formula; symmetry; theory; remark; alloy formation enthalpy from the P21/m parent compounds K2HOCl and Na2HOCl [meV/atom]
KNa3H2O2Cl2; Pm; LDA; doubtful: it includes the strain energy of another functional's geometry; 16.16